wurtzite AlSb in P6_3mc, biaxially strained by -2.25% in the (0001) plane, cell otherwise fixed by r2SCAN meta-GGA -> energy relative to the unstrained cell 13.69 meV/atom, mean in-plane stress, positive in tension -3.466 GPa
Be2CdTe5Zn2 in I-4m2 by r2SCAN meta-GGA -> mean electron effective mass 0.20 m_e
YHf2Rh3 in P4/mmm by PET-OMAD-S (machine-learned potential) (remark: without LO-TO splitting) -> highest zone-center phonon frequency 171 cm-1
AgCo2Zr2 in Immm, using the Zr2Co2Cu cell parameters by HSE06 hybrid DFT -> computed band gap 0.00 eV
In2La3 in Immm, biaxially strained by -3.6% in the (010) plane, cell otherwise fixed by PET-OMAD-S (machine-learned potential) (remark: without LO-TO splitting) -> highest zone-center phonon frequency 172 cm-1
ordered Cd0.25Mg0.75O in Cmmm by vdW-DF-cx -> formation energy -2.43 eV/atom
Cs2Pd3Se4 in Fmmm by r2SCAN+D3(BJ) -> formation energy -0.85 eV/atom
Sc2SbSe in R-3m by DFT (PBEsol) (remark: without LO-TO splitting) -> highest zone-center phonon frequency 244 cm-1
NaCl-type OSr, uniaxial strain ε = +1.5% along [001] by PET-OMat-S (machine-learned potential) -> energy relative to the unstrained cell 1.524 meV/atom, uniaxial stress, positive in tension 1.833 GPa
AgMgPd2 in P4/mmm, using the MgPd2Zn cell parameters by HSE12s -> computed band gap 0.00 eV
Ag3S2SbTe2 in C2 by DFT (PBEsol) -> formation energy -0.03 eV/atom
Bi4La4Ni3Pt in P-43m by DFT (PBEsol) (remark: doubtful: the gap is so narrow that the bands may be inverted) -> mean electron effective mass 0.49 m_e